Simulation summary

Q: What does LDA give for Sn2S3Se in P3m1 (remark: doubtful: it includes the strain energy of another functional's geometry)?
A: The formation energy is -0.45 eV/atom.

Task: estimate the GGA-PBEsol result for In2Ga2P2SbAs in P3m1 (2 + 2 superlattice).
Answer: formation energy -0.16 eV/atom